{"compound": "Cu", "space_group": "Fm3̄m", "system": "solute Au on the (111) surface, Au adatom attached to the close-packed B-type step (triangular microfacet) of unreconstructed vicinal (332), terrace width 11.7 Å, one Au per 7.6 Å of step", "method": "PBEsol", "height above the unrelaxed step edge [Å]": -0.01, "offset from the unrelaxed step edge towards the lower terrace [Å]": 2.16, "shortest Au-Cu distance [Å]": 2.54}